Task: estimate the DFT (r2SCAN) result for ordered Mg₀.₂₅Zn₀.₇₅O in Pm, no. 6.
Answer: average electron effective mass 0.25 mₑ

Q: What does vdW-DF2 give for Hf1 In2 O7 Si1 in Cm, no. 8?
A: The average electron effective mass is 0.40 mₑ.

Q: What does DFT-PBE give for Ge1 Hf1 O8 Si2 in C222, no. 21?
A: The average electron effective mass is 0.56 mₑ.

Task: estimate the PBE+U result for Hf1 O5 W1 in Pmc2₁, no. 26.
Answer: average electron effective mass 1.79 mₑ

Q: What does rSCAN give for alpha-quartz silicon dioxide?
A: The average electron effective mass is 0.49 mₑ.
Experimentally, SiO2 (amorphous) has an electron mass of 0.5 m_e (film, tunnelling effective mass, thermally grown thin oxide, Fowler-Nordheim tunnelling).

Task: estimate the PBEsol+D3(BJ) result for a 2D sheet of ordered AlSe₀.₅S₀.₅ in P6₃mc, no. 186 (1 ML) (remark: doubtful).
Answer: average electron effective mass 0.50 mₑ

Q: What does PBE+D3(BJ) give for ordered Hf₀.₈Zr₀.₂S₂ in C2/m, no. 12 (remark: doubtful)?
A: The average electron effective mass is 0.58 mₑ.

Task: estimate the DFT-PBE result for RbAlO2 in Pna21.
Answer: average electron effective mass 0.39 mₑ

Q: What does PW91 give for Al4 As4 Ga1 In1 Sb2 in Cm, no. 8?
A: The average electron effective mass is 0.08 mₑ.

Q: What does DFT-PBEsol give for Ge1 Mg2 N4 Si1 in Pc, no. 7?
A: The average electron effective mass is 0.30 mₑ.

Task: estimate the r²SCAN+D3(BJ) result for TiSn3S7Se in Cm.
Answer: average electron effective mass 0.77 mₑ

Q: What does DFT-PBEsol give for Ge2 Hf1 O16 Si4 Sn1 in C2, no. 5?
A: The average electron effective mass is 0.75 mₑ.